Calculated properties

Gd-Sc-Tl compound GdScTl (P6$_{3}$/mmc) by r²SCAN → ΔE$_{f}$ -0.34 eV per atom
Ti2Cd7B2 (P-6m2) by r²SCAN → ΔE$_{f}$ -0.31 eV per atom
Cs$_{3}$AgO (cesium silver oxide) (P6$_{3}$/mmc) by PBE → ΔE$_{f}$ -0.61 eV per atom
Cs$_{2}$YMn(CN)$_{6}$ (Fm-3m) by r²SCAN → ΔE$_{f}$ -0.52 eV per atom
KGaO$_{2}$ (potassium gallium oxide) (I-42d) by r²SCAN → ΔE$_{f}$ -2.04 eV per atom
Li2Mn2GaTe5 (P1) by r²SCAN → ΔE$_{f}$ -0.65 eV per atom
NiMn$_{2}$Cr$_{2}$Se$_{6}$ (nickel manganese chromium selenide) (P-3m1) by r²SCAN+rVV10 → ΔE$_{f}$ -0.73 eV per atom
Mn$_{5}$Sb$_{3}$O$_{16}$ (P-1) by r²SCAN+rVV10 → ΔE$_{f}$ -1.88 eV per atom